Simulation summary

Within r²SCAN+rVV10, SiH3Cl adsorbed on NH2/NH-terminated amorphous Si3N4 (4.3 NH2/nm², 4.3 NH/nm²) (1.16 nm² surface unit cell) (remark: one patch of a glass that a learned potential made; the slab has a lower form) is found to have a minimum Si(molecule)–N(surface) distance of 2.11 angstrom, a minimum Cl(molecule)–H(surface) distance of 2.45 angstrom, a maximum relative elongation of the molecule's Si–Cl bonds on adsorption of 9 % and an adsorbate net charge from Bader analysis of -0.05 e.